First-principles data

Within r2SCAN meta-GGA, a Zn atom (bonded to 3 O at 1.86 to 1.93 Å) in amorphous In-Ga-Zn oxide (In:Ga:Zn = 5:1:6) (defect-free, quenched sample 5) (remark: such values missed their lab check; a learned potential made the glass) is found to have a ⁶⁷Zn C_Q of 49.5 MHz and an EFG asymmetry parameter η of 0.35.
Within HSE06 hybrid DFT, a Ga vacancy near the interface of Al2SiO5 on GaN(0001) (4.1 Å into the GaN from interface 2, the N face, (000-1), of GaN against Al2SiO5, at a site bonded to 4 N) (remark: one site in one model) is found to have a net spin moment, q = +1 of 4 μB, a shortest distance between N atoms on opposite sides of the vacancy, charge state +1 of 3.49 Å and a Hirshfeld spin on the main spin-bearing atom, N, q = +1 of 0.70 μB.